a 6-layer stack of WS2 in AbA BcB CaC AbA BcB AbA stacking, sites lettered from the bottom, anions in capitals by DFT (LDA) (remark: not checked against measurements) => mean on-site electrostatic potential of layer 2 with respect to that of layer 1 (layers labeled from the bottom) -67.1 mV, mean on-site electrostatic potential of layer 3 with respect to that of layer 2 (layers labeled from the bottom) -79.0 mV, mean on-site electrostatic potential of layer 4 with respect to that of layer 3 (layers labeled from the bottom) -78.7 mV, mean on-site electrostatic potential of layer 5 with respect to that of layer 4 (layers labeled from the bottom) -77.5 mV, mean on-site electrostatic potential of layer 6 with respect to that of layer 5 (layers labeled from the bottom) 65.9 mV